- Ca3MnNiO6 (R-3c), neutral Mn vacancy, 44-atom cell, from the pure elements: HSE06 hybrid DFT (remark: not the ground state; doubtful: it includes the strain energy of another functional's geometry) ΔE_f 11.25 eV